DFT results

When Sn2PtS4Se2 in C2/m (+1% biaxial strain in the (100) plane) is calculated with rVV10, the frequency of the lowest Γ-point optical mode (negative values denote imaginary frequencies) is 51.25 cm-1. We ran HSE06 on trigonal Pb$_5$SnS$_5$Te in P3m1 and found that its formation energy per atom is -0.45 eV per atom.